DFT results

According to r2SCAN+rVV10, one Ir adatom on 4% biaxially tensile-strained free-standing monolayer 1H-MoS2 with two S vacancies, one on each face, as near as they can be (remark: not checked against measurements; leaving the opening costs more) has a penetration barrier through the sheet from the landing site of 0.47 eV.
At the r2SCAN+rVV10 level, a lone sodium (Na) atom on free-standing pristine monolayer 1H-MoS2, lattice stretched 2% in both in-plane directions (remark: not checked against measurements) shows a penetration barrier through the sheet from the landing site of 6.87 eV.
At the r2SCAN+rVV10 level, single Li atom on freestanding monolayer h-BN with a tetravacancy (one N and its three nearest neighbours missing) (remark: not checked against measurements; the atom falls into the opening, which then holds it; leaving the opening costs more) shows a penetration barrier through the sheet from the landing site of 0.00 eV.
According to rev-vdW-DF2 on r2SCAN+rVV10 geometries, lone titanium adatom on suspended monolayer 1H-WSe2 with one W and three of its coordinating Se atoms missing, cut from the upper surface (remark: not checked against measurements; assumes that the spin changes freely; leaving the opening costs more) has a penetration barrier from above, relative to the landing site of 0.12 eV and an activation energy for passing through the sheet from below, starting from the landing site of 0.00 eV.
At the RPBE on r2SCAN+rVV10 geometries level, single Pd atom on unsupported 1H-phase MoS2 monolayer with one substitutional O at an upper-face S site (remark: not checked against measurements; the top is a crossing of two electronic states) shows a penetration barrier from above, relative to the landing site of 5.58 eV and an activation energy for passing through the sheet from below, starting from the landing site of 5.80 eV.
According to rev-vdW-DF2 on r2SCAN+rVV10 geometries, free-standing pristine h-BN monolayer with one W adatom (remark: not checked against measurements; assumes that the spin changes freely) has a penetration barrier through the sheet from the landing site of 3.53 eV.
At the HSE06+rVV10 on r2SCAN+rVV10 geometries level, one Rh atom on free-standing monolayer 1H-MoS2 with one S vacancy in the upper face, at 4% biaxial tension (remark: not checked against measurements) shows a penetration barrier from above, relative to the landing site of 2.27 eV and an activation energy for passing through the sheet from below, starting from the landing site of 0.83 eV.
According to r2SCAN+rVV10, one Re atom on a substrate-free 1H-WS2 single layer with an isolated S vacancy in the upper atomic plane of S (remark: not checked against measurements; from below, a trap on the path costs more to leave) has a penetration barrier from above, relative to the landing site of 4.32 eV and an activation energy for passing through the sheet from below, starting from the landing site of 1.73 eV.
According to rev-vdW-DF2 on r2SCAN+rVV10 geometries, one Ag atom on free-standing monolayer 1H-MoS2 with a 21.8° tilt boundary of pentagons and heptagons, with S-S bonds (remark: not checked against measurements; the path didn't fully converge; assumes that the spin changes freely) has a penetration barrier through the sheet from the landing site of 0.86 eV.
According to r2SCAN+rVV10, one Cr atom on free-standing monolayer 1T-ZrS2 with one S vacancy in the upper face (remark: not checked against measurements) has a penetration barrier from above, relative to the landing site of 2.77 eV and an activation energy for passing through the sheet from below, starting from the landing site of 2.61 eV.
According to RPBE on rev-vdW-DF2 geometries, single Al atom on free-standing ML 1H-TaS2 with one empty S column (remark: not checked against measurements) has a penetration barrier through the sheet from the landing site of 1.90 eV.
According to HSE06+rVV10 on r2SCAN+rVV10 geometries, lone nickel atom on a free-standing one-layer 1H-MoSe2 membrane with a small pore of two neighbouring missing Se columns (remark: not checked against measurements; leaving the opening costs more) has a penetration barrier through the sheet from the landing site of 0.48 eV.
According to HSE06+rVV10 on r2SCAN+rVV10 geometries, a lone Au atom on free-standing graphene with a single C vacancy, strained by +2% biaxially (remark: not checked against measurements; leaving the opening costs more) has a penetration barrier through the sheet from the landing site of 1.88 eV.
At the rev-vdW-DF2 on r2SCAN+rVV10 geometries level, isolated Ni atom on substrate-free single-layer h-BN with a 21.8° misorientation tilt boundary of pentagons and heptagons having homonuclear N-N bonds (remark: not checked against measurements) shows a penetration barrier from above, relative to the landing site of 1.90 eV and an activation energy for passing through the sheet from below, starting from the landing site of 1.90 eV.
At the HSE06+rVV10 on r2SCAN+rVV10 geometries level, a single Mn atom on free-standing graphene with a double vacancy in its 555-777 reconstruction (remark: not checked against measurements; a lower path may be missing; assumes that the spin changes freely) shows a penetration barrier through the sheet from the landing site of 4.07 eV.
At the HSE06+rVV10 on r2SCAN+rVV10 geometries level, lone vanadium atom on a free-standing one-layer 1H-MoS2 membrane with a small pore of two neighbouring missing S columns (remark: not checked against measurements; a trap on the path costs more to leave; assumes that the spin changes freely; leaving the opening costs more) shows a penetration barrier through the sheet from the landing site of 1.21 eV.
According to rev-vdW-DF2 on r2SCAN+rVV10 geometries, one Sr atom on a substrate-free 1H-MoS2 single layer with an isolated S vacancy in the upper atomic plane of S (remark: not checked against measurements; an electronic state is unsure; assumes that the spin changes freely) has a penetration barrier from above, relative to the landing site of 8.75 eV and an activation energy for passing through the sheet from below, starting from the landing site of 7.45 eV.
According to HSE06+rVV10 on r2SCAN+rVV10 geometries, lone niobium adatom on suspended monolayer 1H-WSe2 with a tungsten monovacancy (remark: not checked against measurements; a trap on the path costs more to leave; from below, a trap on the path costs more to leave; leaving the opening costs more; this method shows no barrier at that structure) has a penetration barrier from above, relative to the landing site of -0.04 eV and an activation energy for passing through the sheet from below, starting from the landing site of -0.04 eV.
According to RPBE on r2SCAN+rVV10 geometries, a lone Ir atom on free-standing graphene with a single C vacancy, strained by +2% biaxially (remark: not checked against measurements; the saddle is unconfirmed; leaving the opening costs more) has a penetration barrier through the sheet from the landing site of 2.91 eV.
At the HSE06+rVV10 on r2SCAN+rVV10 geometries level, one Cu atom on free-standing monolayer GaS with one S vacancy in the upper face (remark: not checked against measurements; a trap on the path costs more to leave; from below, a trap on the path costs more to leave; leaving the opening costs more) shows a penetration barrier from above, relative to the landing site of 1.50 eV and an activation energy for passing through the sheet from below, starting from the landing site of 0.71 eV.
According to HSE06+rVV10 on r2SCAN+rVV10 geometries, one Ga adatom on unsupported graphene with a double vacancy whose 4 dangling bonds are each capped by one H (remark: not checked against measurements) has a penetration barrier through the sheet from the landing site of 2.08 eV.
According to rev-vdW-DF2 on r2SCAN+rVV10 geometries, one Fe atom on free-standing monolayer 1H-WS2 with two neighbouring S vacancies in the upper face (remark: not checked against measurements) has a penetration barrier from above, relative to the landing site of 3.30 eV and an activation energy for passing through the sheet from below, starting from the landing site of 1.49 eV.
At the RPBE on r2SCAN+rVV10 geometries level, one Ni atom on free-standing monolayer GaSe with one Se vacancy in the upper face (remark: not checked against measurements; a trap on the path costs more to leave; from below, a trap on the path costs more to leave) shows a penetration barrier from above, relative to the landing site of 1.30 eV and an activation energy for passing through the sheet from below, starting from the landing site of 0.21 eV.
At the rev-vdW-DF2 on r2SCAN+rVV10 geometries level, one Ru atom on free-standing graphene with a divacancy rebuilt as three pentagons and three heptagons (remark: not checked against measurements) shows a penetration barrier through the sheet from the landing site of 2.97 eV.